DFT results

At the r2SCAN level, orthorhombic Lu2O2Cl5 in Cmmm (remark: without LO-TO splitting) shows an ω_max(Γ) of 560 cm-1.